Calculated properties

Ba4Sb3 (space group I-43d), neutral Sb interstitial, 28-atom cell, Ba-rich | DFT-r2SCAN | energy of formation: 2.84 eV
AcScTeO6 (space group P312), neutral O vacancy, 27-atom cell, from the pure elements | SevenNet-l3i5 (machine-learned potential) | energy of formation: 3.13 eV
monoclinic CsTe4 (space group P2_1/c), neutral vacancy on the Cs sublattice, 40-atom simulation cell, Cs-rich chemical potentials | PET-OMat-S (machine-learned potential) | energy of formation: 2.31 eV
orthorhombic In3GaTe4 (space group Pmmm), neutral vacancy on the Te sublattice (site 3 of 3), 32-site supercell, all Δμ = 0 relative to the elemental phases | DFT-r2SCAN (remark: doubtful: it includes the strain energy of another functional's geometry) | energy of formation: 1.43 eV
orthorhombic BaZnCl4 (space group Pbcn), neutral vacancy on the Ba sublattice, 24-site supercell, all Δμ = 0 relative to the elemental phases | PET-OMat-S (machine-learned potential) | energy of formation: 9.91 eV
orthorhombic ZrGeSiN4 (space group I2_12_12_1), neutral Li interstitial defect, 28-site supercell, all Δμ = 0 relative to the elemental phases | DFT-PBEsol | energy of formation: 1.77 eV
Cd5HgSe3Te3 (space group P3m1), neutral Te vacancy (site 2 of 3), 36-atom cell, from the pure elements | DFT-PBEsol (remark: doubtful: two programs disagree under PBEsol) | energy of formation: 2.07 eV
tetragonal YbRu2P2 (space group I4/mmm), neutral Ru-on-Yb antisite defect, 25-site supercell, all Δμ = 0 relative to the elemental phases | DFT-PBEsol | energy of formation: 4.10 eV
triclinic Ta3Nb2TiC6 (space group P1), neutral vacancy on the C sublattice (site 5 of 6), 24-site supercell, all Δμ = 0 relative to the elemental phases | DFT-HSE06 (remark: doubtful: it includes the strain energy of another functional's geometry) | energy of formation: 0.64 eV
Ga2B5P6Sb (space group R3m), neutral B vacancy (site 5 of 5), 42-atom cell, from the pure elements | PET-MAD-S 1.6+D3(BJ) (machine-learned potential) (remark: doubtful: a label or description may not fit the structure that was computed) | energy of formation: 1.04 eV
rhombohedral SrLa2Rh9 (space group R-3m), neutral vacancy on the Rh sublattice (site 1 of 3), 36-site supercell, all Δμ = 0 relative to the elemental phases | PET-OMAD-S (machine-learned potential) | energy of formation: 1.21 eV
Rh4Cu2B3 (space group Amm2), neutral B-on-Rh antisite (site 3 of 4), 36-atom cell, from the pure elements | MACE-MPA-0 (machine-learned potential) | energy of formation: 3.03 eV
hexagonal Y4InSnC2 (space group P-6m2), neutral Sn self-interstitial, 32-site supercell, all Δμ = 0 relative to the elemental phases | DFT (LDA) (remark: doubtful: it includes the strain energy of another functional's geometry) | energy of formation: -1.72 eV
Ta2SiGe (space group Pmm2), neutral Ta-on-Si antisite, 32-atom cell, from the pure elements | DFT-PBEsol | energy of formation: 1.19 eV
trigonal Hf2NbC3 (space group P-3m1), neutral vacancy on the Hf sublattice, 24-site supercell, all Δμ = 0 relative to the elemental phases | DFT-PBEsol | energy of formation: 8.39 eV
Mn2RuC6N6 (space group P-31m), neutral Ru-on-Mn antisite, 30-atom cell, from the pure elements | TM (remark: doubtful: it includes the strain energy of another functional's geometry) | energy of formation: 2.75 eV